DFT results

Crystal & Space group & Case & Functional & CBM depth below vacuum [eV] \\
\hline
(10$\bar{1}$0) trigonal F6 Hf1 Rb2 surface & P$\bar{3}$m1 & top layer Rb, then F, from the bulk band edges & r²SCAN & -0.28 \\
TcP3 & Pnma & (100) surface, ending in P over Tc, from the bulk band edges & r²SCAN & 4.63 \\
(1 0 1) orthorhombic Ba1 Ca1 O7 V2 surface & Pnma & top layer 2 O, then Ca, from the bulk band edges & r²SCAN & 3.63 \\
(1 0 1) stannite Cu$_{2}$ZnSiTe$_{4}$ surface & I$\bar{4}$2m & top layer a half layer of Zn, then Te, from the bulk band edges & r2SCAN+rVV10 & 4.30 \\
(3 0 $\bar{1}$) monoclinic Ag2 B2 S3 Se1 surface & C2 & top layer S, then Ag$_{2}$B$_{2}$SeS, from the bulk band edges & r²SCAN & 3.48 \\
MgSc2S4 & Fd-3m & (111) surface, ending in half a plane of Sc over Mg, from the bulk band edges & r²SCAN & 3.55 \\
(1 1 0) triclinic S11 Ta2 Tl4 surface & P$\bar{1}$ & top layer TlS$_{3}$, then Tl, from the bulk band edges & r2SCAN+rVV10 & 3.50 \\
(0 1 0) orthorhombic B2 Ni3 O6 surface & Pnnm & top layer O, then a half layer of B, 2 O and 3 Ni, from the bulk band edges & HSE & 4.10 \\
MgNi2O4 & I41/a & (001) surface, ending in 2 O over 2 Ni, from the bulk band edges & r²SCAN & 5.75 \\
ZrSe3 & Cmcm & (130) surface, ending in Se over Se (out of ZrSe), Zr (out of ZrSe), Se and Se, from the bulk band edges & r2SCAN+rVV10 & 4.77 \\
LiInNb3Cl9 & P-1 & (001) surface, ending in Cl over In and Cl, from the bulk band edges & r²SCAN & 3.86 \\
(10$\bar{1}$0) CdI2-type MgI$_{2}$ surface & - & top layer I, then Mg, from the bulk band edges & HSE & 2.83 \\
Rb2AgCl3 & Pnma & (101) surface, ending in Ag over 2 Cl, from the bulk band edges & r2SCAN+rVV10 & 2.77 \\
GaAl7O12 & R-3 & (01-12) surface, ending in half a plane of O over 4 O and 4 Al, from the bulk band edges & HSE & 2.13 \\
(0 1 0) orthorhombic ordered Mg$_{0.5}$Zn$_{0.5}$Se surface & Pmc2$_{1}$ & top layer ZnSe, then MgSe, from the bulk band edges & HSE & 3.85 \\
Cs3Zr7BCl20 & R-3c & (01-12) surface, ending in Cl over Cl, from the bulk band edges & r2SCAN+rVV10 & 3.10 \\